| Crystal | Case | Method | Remark | Energy change on reactant adsorption (adsorbed minus separated) [eV] |
|---|---|---|---|---|
| (101) surface of α-cristobalite SiO2 with 4.9 Q³ silanols per nm² | reaction O-GaEt(OH)* + H2O → O-Ga(OH)2* + C2H6 (co-reactant's ligand exchange; following O-H* + GaEt3 → O-GaEt2* + C2H6 and then O-GaEt2* + H2O → O-GaEt(OH)* + C2H6; the grafted Ga is bonded to one O and one OH of the surface), lateral cell size 1.63 nm² | HSE06-D3(BJ)//r2SCAN+rVV10 with a ωB97M-V cluster correction | not checked against measurements; includes a rearrangement of the surface | -0.99 |